DFT results

| compound | theory | spin moment per Cr atom [μB] |
|---|---|---|
| 1T-chromium ditelluride | rVV10 | 2.68 |